Simulation summary

According to HISS, interstitially incorporated H close to where the SiO2 film meets the Si(001) substrate in model 2 (d = 7.0 Å into Si from interface 2, 2-fold Si coordination for q = +1, 1-fold for q = -1) (remark: one site in one model; shallow levels aren't counted; its depth differs with its charge) has an equilibrium charge state at E_F = E_VBM of Si of 1 e and a stable charge state at the Si CBM of -1 e.
At the r2SCAN+rVV10 level, HBr adsorbed on AlN(0001), F-terminated at θ = 3/4 with respect to top Al (molecular adsorbate, areal density 1.00 nm⁻²) (remark: the slab has an unscreened polarization field; at best metastable, as a reacted form is lower in r2SCAN+rVV10; a bond of the surface opens) shows a distortion energy of the surface on adsorption of 0.72 eV, a deformation energy of the adsorbate of 0.08 eV, an adsorbate-surface interaction energy E_int at the adsorbed geometry of -1.93 eV, a nonlocal correlation contribution to the adsorption energy (dispersion) of -0.17 eV, a zero-point vibrational energy difference upon adsorption of 0.05 eV and a highest harmonic vibrational frequency of the adsorbate of 1791 1/cm.
According to r2SCAN+rVV10, one O2 molecule on free-standing graphene with a divacancy (remark: r2SCAN+rVV10 missed its lab check on the few such cases measured; bonds of the sheet break open; one such state, which may not be the lowest) has an energy of the dissociatively chemisorbed state relative to the isolated molecule and sheet of -8.22 eV.
According to harmonic transition-state theory on rev-vdW-DF2, the reaction Mo(acac)3* → Mo(CH3C(O)CC(CH3)O)(acac)2* + H* on Mo(110) precovered with 9.1 O per nm² (1.75 nm² cell, acac: acetylacetonate) (remark: this method missed its lab check on clean surfaces' barriers; the barrier may be too high, as the path starts above the reactants' lowest state; may be too fast, as any rise to the separated fragments isn't counted) has a 200 °C forward rate constant, log10(k/s⁻¹) of 4.3, a 300 °C forward rate constant, log10(k/s⁻¹) of 5.9, a 400 °C forward rate constant, log10(k/s⁻¹) of 7.0 and a log10 of the reactive sticking coefficient at 300 °C, neglecting site blocking by the layer of 0.0.
According to r2SCAN, an O atom (bonded to 1 In and 3 Ga; 2.37 Å from the defect) at interstitial H (charge -1; as H on metal; nearest metals Ga at 1.7 Å, In at 1.8 Å, Ga at 2.3 Å, In at 2.8 Å and Ga at 3.6 Å) in amorphous In-Ga-O with In:Ga = 1:5 (remark: such values missed their lab check; a learned potential made the glass; usually not the lowest form at this charge) has an electric quadrupole coupling constant C_Q of the O-17 nucleus of 2.83 MHz and an EFG asymmetry parameter η of 0.75.
At the r2SCAN molecular dynamics level, one impact of a neutral 25 eV Ar atom on hydroxylated monoclinic HfO2(-111), with 2.3 terminal OH and 2.3 bridging OH per nm², after adding 3.1 HF per nm² (perpendicular impact, aimed 0.31 Å laterally from a Hf atom lying 2.1 Å beneath the top and 1.68 Å from an O atom 1.6 Å beneath the top, 0 K slab) (remark: not checked against measurements; one trajectory, not a mean) shows a number of broken bonds remaining in the slab of 0.00.
According to binary-encounter-Bethe (BEB) theory on G0W0 levels//ωB97X-D3(BJ), gaseous Hf(OiPr) (name: isopropoxohafnium) (remark: not checked against measurements) has a total electron ionization (EI) cross-section maximum of 17.3 Å² and an electron energy at which the ionization cross section peaks of 64 eV.
At the HSE06 on r2SCAN geometries level, an In atom (bonded to 6 O; 2.89 Å from the defect) at an O vacancy holding one H (charge -1; as H on metal; the missing O was bonded to 2 Ga and 1 Zn; nearest metals Ga at 1.5 Å, Ga at 1.5 Å, Zn at 2.0 Å, Zn at 3.8 Å and In at 3.8 Å) in InGaZnO4 in the amorphous phase (remark: such values missed their lab check, which had only other elements; a learned potential made the glass; metals trap two of the electrons, and in HSE06 such forms are almost never as stable as charge +1) shows a ¹¹⁵In C_Q of 161 MHz.